1. Mo deposition on an Mo(110) substrate by thermal ALD with sequential exposures to MoOF4 and then Zn(C2H5)2, doses: 10 Pa for 2 s then 100 Pa for 10 s, with 5 s purges: a mean-field microkinetic model on r2SCAN+rVV10//rev-vdW-DF2 (worse than guessing on published processes) (remark: this model missed its lab check; no growth of Mo, with solid C favoured; that may be false, as this functional puts deposition too far uphill) net Mo growth per cycle at 300 °C 0.00 atoms/nm², net Mo growth per cycle at 400 °C 0.00 atoms/nm²